Computed values

Calculations on monoclinic RuTiCN in Cm with PET-MAD-S 1.6 (machine-learned potential) yield a VRH shear modulus G of 105.5 GPa, an isotropic Young's modulus in the Voigt–Reuss–Hill (VRH) scheme of 273.3 GPa, a Voigt-Reuss-Hill Poisson ratio ν_VRH of 0.296, a vL (polycrystal) of 7.081 km s⁻¹, a polycrystalline transverse sound velocity of 3.815 km s⁻¹ and a Debye temperature derived from elastic moduli of 588.1 K.